| Crystal | Symmetry | Case | Functional | Remark | Result |
|---|---|---|---|---|---|
| BaZn | P4/mmm, tetragonal | - | DFT-r2SCAN | - | formation energy -0.2 eV per atom |
| AsIrTe | Pmn2_1, orthorhombic | (100) plane strained biaxially by -2% | DFT-r2SCAN | - | volume 20 Å³ per atom |
| ordered CuBTe1.5S0.5 | C2, monoclinic | - | DFT-PBEsol | - | computed smallest direct gap 0.759 eV |
| AlHfZn | I4mm, tetragonal | in the MgHfZn lattice | DFT-HSE06 | - | computed band gap 0.0 eV |
| Pb3ZnSnTe5 | R3m | - | PET-OMAD-S (machine-learned potential) | - | formation energy -0.3 eV per atom |
| Hf2SnS4Se2 | Cm | - | HISS | - | computed band gap 1.7 eV |
| Hf3PtSe8 | P-3m1 | - | HSE06+D3(BJ) | - | elastic constant C33 56.63 GPa; elastic constant C44 21.12 GPa; Poisson's ratio (Hill average) 0.213 |
| Cd2PoS | I-42d, tetragonal | - | PET-MAD-S 1.6 (machine-learned potential) | - | elastic constant C44 19.12 GPa; Poisson's ratio (Hill average) 0.365; longitudinal speed of sound in a polycrystal 3.193 km/s; transverse speed of sound in a polycrystal 1.471 km/s; elastic Debye temperature 157.0 K |
| HfNSc2 | Immm, orthorhombic | - | DFT-r2SCAN | - | formation energy -1.0 eV per atom |
| chalcopyrite AgAlS2 | - | -2% [001] uniaxial strain | DFT-r2SCAN | without LO-TO splitting | highest zone-center phonon frequency 446 cm⁻¹ |
| ordered LaTe0.5S0.5 | R-3m, rhombohedral | - | DFT-r2SCAN | doubtful | resistivity at 300 K 53 μΩ cm |
| Ba2Cl2MgTe2 | I4/mmm, tetragonal | - | DD-RSH-CAM | - | computed band gap 2.8 eV |